DFT results

Compound & Symmetry & System & Method & Remark & Result \\
\hline
Rh$_{2}$CuAl$_{5}$ & #6 & - & MACE-MPA-0 (machine-learned potential) & - & lowest optical phonon at the zone centre (negative if imaginary) 80.18 cm⁻¹ \\
TaRhCo$_{4}$ & #216 & - & PBEsol & - & calculated band gap 0.00 eV \\
BaSr$_{2}$MgO & #123 & - & vdW-DF & - & volume 32.2 Å³ per atom \\
YRu2GeSi & I4mm & +3% biaxial strain in the (001) plane & PBEsol & - & volume 17.3 Å³ per atom \\
MgBi$_{4}$O$_{8}$ & #2 & - & PBEsol & doubtful & static dielectric constant 36.6 \\
Ti$_{2}$Pt$_{2}$S$_{3}$Se$_{5}$ & #6 & under uniaxial strain of +2.25% in the [001] direction, other dimensions fixed & optB88-vdW & - & density of states within about 0.4 eV of the Fermi level 0.254 states/eV per atom; energy relative to the unstrained cell 0.681 meV/atom; uniaxial stress, positive in tension 0.609 GPa \\
Nb$_{3}$RuCN$_{2}$ & #44 & - & MS-B86bl & doubtful: it includes the strain energy of another functional's geometry & formation energy -0.49 eV per atom \\
CsGaPH & #156 & - & r2SCAN & - & electron effective mass 0.17 electron masses \\
Sc$_{2}$HfN$_{2}$ & #71 & - & r2SCAN+rVV10 & - & calculated band gap 0.00 eV \\
TiPtAuLi & I-4m2 & - & r2SCAN & - & density 12.28 g/cm³; mean distance to the nearest neighbour 2.698 Å; lattice constant a 4.405 Å; lattice constant c 6.229 Å; mean distance from the Li site to its 12 nearest neighbours 2.837 Å \\
Sc$_{6}$CoNi$_{3}$Zn$_{2}$ & #107 & biaxial ε$_{∥}$ = -0.8%, (001) plane & PBEsol & - & density of states within about 0.4 eV of the Fermi level 0.697 states/eV per atom; energy relative to the unstrained cell 1.379 meV/atom; mean in-plane stress, positive in tension -1.521 GPa \\
AlBN$_{2}$ & #115 & - & HSE06 & - & calculated band gap 4.00 eV \\